C10H8Cl2F4Hg2O2 [P-1]
functional: r²SCAN+rVV10
ΔHf: -0.52 eV/atom

Mg2NiIr3Sn4 [P-4m2, No. 115]
functional: r2SCAN
ΔHf: -0.11 eV/atom

LaAuBi [C2/m, No. 12]
functional: r²SCAN+rVV10
ΔHf: -0.87 eV/atom

K2Li2SnTe4 [Fmm2]
functional: r²SCAN+rVV10
ΔHf: -0.94 eV/atom

AgCu2O4 [I4_1/a, No. 88]
functional: r2SCAN
ΔHf: -0.46 eV/atom

Y2ZnIn2 [Amm2, No. 38]
functional: r2SCAN
ΔHf: -0.55 eV/atom

Tl2NbO3F [I4mm, No. 107]
functional: r²SCAN+rVV10
ΔHf: -2.23 eV/atom

Zr2IrCu [Fm-3m, No. 225]
functional: r2SCAN
ΔHf: -0.55 eV/atom

Cs2MnTiSe4 [Fddd, No. 70]
functional: r²SCAN+rVV10
ΔHf: -1.38 eV/atom

ScPd6Pt [P4/mmm, No. 123]
functional: r2SCAN
ΔHf: -0.45 eV/atom

SrCu3Pd4O12 [Im-3]
functional: r²SCAN+U
ΔHf: -0.92 eV/atom

AgBiS2 [R-3m, No. 166]
functional: r²SCAN+rVV10
ΔHf: -0.23 eV/atom
experimental value: AgBiS2 (phase not stated): formation enthalpy = -118.6 kJ/mol (298 K, EMF)

SmAsS [Pnma, No. 62]
functional: r2SCAN
ΔHf: -1.83 eV/atom

NaCoCrSe3 [P2_1/m, No. 11]
functional: r2SCAN
ΔHf: -0.79 eV/atom

AcBiV2O8 [I-4m2, No. 119]
functional: r2SCAN
ΔHf: -2.68 eV/atom

Ca3Pa2ZrN6 [C2/m, No. 12]
functional: r2SCAN
ΔHf: -1.69 eV/atom

SrLa4Au5 [P4/mmm]
functional: r2SCAN
ΔHf: -0.83 eV/atom

BaCa2MnSe4 [Cmcm, No. 63]
functional: r²SCAN+rVV10
ΔHf: -1.98 eV/atom

CaMgSb2 [Pnma, No. 62]
functional: r²SCAN+rVV10
ΔHf: -0.78 eV/atom

BaCaMn2Cl8 [P-3]
functional: r²SCAN+U+rVV10
ΔHf: -2.13 eV/atom

Y2Cu3Sn6 [I4mm, No. 107]
functional: r2SCAN
ΔHf: -0.34 eV/atom

Sm3BiO7 [Cmcm, No. 63]
functional: r2SCAN
ΔHf: -2.93 eV/atom

Ag2Cu3F8 [P-1, No. 2]
functional: r²SCAN+U
ΔHf: -1.64 eV/atom

Na3LiNiSeO6 [C2, No. 5]
functional: r²SCAN+U
ΔHf: -1.56 eV/atom

YAu2Zn2 [I4/mmm, No. 139]
functional: r2SCAN
ΔHf: -0.60 eV/atom

Bi2CdRhO6 [R3]
functional: r2SCAN
ΔHf: -1.13 eV/atom

PdSn4P2 [P2/m, No. 10]
functional: r²SCAN+rVV10
ΔHf: -0.18 eV/atom

NaSrAsO4 [Pnma, No. 62]
functional: r2SCAN
ΔHf: -2.28 eV/atom

KMnCl4 [C2/c, No. 15]
functional: r²SCAN+U+rVV10
ΔHf: -1.59 eV/atom

LaPdSn [Pnma, No. 62]
functional: r2SCAN
ΔHf: -0.97 eV/atom

Sc2HfP3 [C2/m]
functional: r2SCAN
ΔHf: -1.63 eV/atom

SrCu2Sb2 [C2/m, No. 12]
functional: r2SCAN
ΔHf: -0.50 eV/atom